Calculations on an N vacancy with added 2 H near the interface of Si3N4 on the polar faces of GaN (1.4 Å into the amorphous Si3N4 from interface 2, the N face, (000-1), of GaN against Si3N4) with HISS (remark: one site in one model; the passivant doesn't stay bonded at the defect; not checked against measurements) yield an Eb relative to 2 isolated H atoms (Eb > 0 if bound), EF at the valence band maximum of GaN of 10.23 eV.

Calculations on a Si vacancy with added 2 H near the interface of Si₃N₄ on Si(001) (1.2 Å deep in Si, measured from interface 1) with DFT-HSE06 (remark: one site in one model; includes a wider rearrangement of the stack; its rebonding leaves an atom further out short of a bond; not checked against measurements) yield a total binding energy with respect to 2 isolated H atoms (positive = stable), with the charge state held at 0 of 6.50 eV and an energy released on binding 2 free H atoms, EF = E_VBM of Si of 6.50 eV.

Calculations on an N vacancy with added 2 H near the interface of pseudomorphic Al0.25Ga0.75N on GaN(0001) (1.6 Å into the GaN from its (0001) gallium-face interface with Al₀.₂₅Ga₀.₇₅N (interface 1)) with DFT-r2SCAN (remark: one site in one model; the passivant doesn't stay bonded at the defect; its depth differs with its charge; not checked against measurements) yield a total binding energy with respect to 2 isolated H atoms (positive = stable), with the charge state held at +3 of 5.46 eV and an Eb relative to 2 isolated H atoms (Eb > 0 if bound), EF at the valence band maximum of GaN of 5.25 eV.

Calculations on an O vacancy with added 2 H near the interface of HfO2/SiO2 on Si(001) (depth 0.1 Å into a-SiO₂ above interface 1, the upper Si(001) face) with DFT-r2SCAN (remark: one site in one model; not checked against measurements) yield a total binding energy with respect to 2 isolated H atoms (positive = stable), with the charge state held at 0 of 4.79 eV, an energy released on binding 2 free H atoms, EF = E_VBM of Si of 4.79 eV, a binding energy relative to 2 free H atoms (positive if bound), Fermi level at mid-gap of Si of 4.79 eV and a binding energy relative to 2 free H atoms (positive if bound), Fermi level at the CBM of Si of 4.79 eV.

With HISS, we obtain for an O vacancy with added 2 H near the interface of orthorhombic Hf0.5Zr0.5O2(100) on amorphous SiO2 (3.0 Å into the orthorhombic Hf0.5Zr0.5O2 from interface 1) (remark: one site in one model; a nearby site is lower; a lower state of another sort isn't counted; not checked against measurements) a total binding energy with respect to 2 isolated H atoms (positive = stable), with the charge state held at +2 of 4.39 eV.

Calculations on an O vacancy with added 2 H near the interface of amorphous La2O3 on amorphous SiO2 (1.6 Å into the amorphous SiO2 from interface 1) with HISS (remark: one site in one model; the defect moves or rebonds away from this site; the passivant doesn't stay bonded at the defect; an unsure charge correction; its depth differs with its charge; not checked against measurements) yield an E_bind(2 H) referenced to free atoms, positive for binding, at EF = EV of a-La₂O₃ of 12.34 eV and an energy released on binding 2 free H atoms, for EF at mid-gap of amorphous La₂O₃ of 6.99 eV.

Calculations on an O vacancy with added 2 H near the interface of amorphous HfO2 on amorphous SiO2 (5.5 Å into the amorphous HfO2 from interface 1) with DFT-HSE06 (remark: one site in one model; a lower structure may be missing; not checked against measurements) yield a total binding energy with respect to 2 isolated H atoms (positive = stable), with the charge state held at +2 of 5.64 eV.